First-principles data

AlMo5Nb6(001) slab (space group Immm), 13.6 Å thin film by r²SCAN+SOC => DOS within ~0.2 eV of E_F 0.780 states/eV per atom
Al2HfO9Sr3 (space group P-3m1), neutral missing Sr atom (v_Sr) (site 2 of 2), 45-atom supercell by WC => DOS within ~0.4 eV of E_F 0.674 states/eV per atom
ordered Cs0.5Li0.5CuBr2(010) slab (space group I222), 12.5 Å thin film by PBEsol => surface energy per unit area 0.1 J/m^2
BiCu7O12 (space group Im-3), neutral Bi antisite on the Cu site (Bi_Cu) (6-fold site), 40-atom simulation cell, with respect to the elemental phases by HSE06 (remark: doubtful: it includes the strain energy of another functional's geometry) => defect formation enthalpy ΔH_f -2.1 eV
hexagonal perovskite Ba5Nb4O15 by r²SCAN (remark: doubtful) => orientationally averaged effective hole mass (harmonic average) 2.015 m₀
MgO3V (space group Cmcm), Ru-for-Mg substitution (Ru_Mg), 1-in-6 replacement by r²SCAN => net μ_spin per cell 6 μ_B, max. atomic spin moment m_s 0.855 μ_B
LaNiS3Sc (space group P2_1/m), neutral missing S atom (v_S) (6-fold site), 24-atom supercell by r²SCAN => largest displacement magnitude among host-lattice atoms 0.550 Å
Au6Si (space group P4/mmm), neutral missing Si atom (v_Si), 28-atom supercell by r²SCAN => average outward displacement of the defect's nearest neighbors -0.077 Å, largest displacement magnitude among host-lattice atoms 0.078 Å
LaSeCl (space group Pnma), (100) surface, 11.3 Å film by r²SCAN+SOC (remark: doubtful: it includes the strain energy of another functional's geometry) => surface energy per unit area 0.7 J/m^2
N6TiZr5 (space group P-6) by r²SCAN => atomic volume 13 Å3/atom
Pd13Te3 (space group Fd-3m), Cl-for-Te substitution (Cl_Te) (site 2 of 2), 1-in-6 replacement by r²SCAN => DOS within ~0.4 eV of E_F 0.592 states/eV per atom
Cr3Ga2Mn (space group P4mm) by r²SCAN => lattice parameter a 2.913 Å, unit-cell edge length c 8.506 Å
Ir2CuNi (space group Pmm2) by LDA => DOS within ~0.4 eV of E_F 1.162 states/eV per atom
Co6LiNi2Zr6 (space group Immm) by PET-OMat-S (machine-learned potential) => compression modulus 134 GPa
AgF4K3 (space group P6_3/mmc) by r²SCAN (remark: doubtful) => orientationally averaged effective hole mass (harmonic average) 2.366 m₀
ordered In0.625Ga0.375Te0.5Se0.5 (space group Cm), neutral Ga antisite on the In site (Ga_In) (site 1 of 5), 48-atom supercell by r²SCAN+D3(BJ) => computed largest eigenvalue gap in the neighborhood of the Fermi level 0.590 eV, computed HOMO-LUMO energy gap ΔE_HL 0.590 eV
Ti6CuAl (space group P-6m2), neutral Ti interstitial, 24-atom cell by r²SCAN+D3(BJ)-ATM => DOS within ~0.4 eV of E_F 1.075 states/eV per atom
perovskite LaO3Y(100) slab, 9.1 Å thin film by HSE06 => computed energy band gap 4.3 eV
rhombohedral perovskite GaLaO3, Eu-for-La substitution (Eu_La), 25% Eu-doped by DD-PBE0 => computed largest eigenvalue gap in the neighborhood of the Fermi level 3.241 eV, computed HOMO-LUMO energy gap ΔE_HL 2.231 eV, net μ_spin per cell 6 μ_B, max. atomic spin moment m_s 5.923 μ_B; vs experiment: undoped GaLaO3 (orthorhombic perovskite, Pnma): band gap = 4.4 eV
BeMgSe2(110) slab (space group I-42d), 10.0 Å thin film by HSE06 => surface energy per unit area 0.5 J/m^2
Ca5Pt2(001) slab (space group C2/c), 7.5 Å thin film by HSE06 => vacuum work function 2.8 eV
Ti3Co4Cu (space group R-3m), neutral Cu-on-Ti antisite (8-fold site), 32-atom cell by PBEsol => DOS within ~0.4 eV of E_F 0.648 states/eV per atom
In2Ir(110) slab (space group Fm-3m), 4.5 Å thin film by r²SCAN => DOS within ~0.2 eV of E_F 0.575 states/eV per atom
F6PdTl2(10-11) slab (space group P-3m1), 10.4 Å thin film by LDA => surface energy per unit area 0.3 J/m^2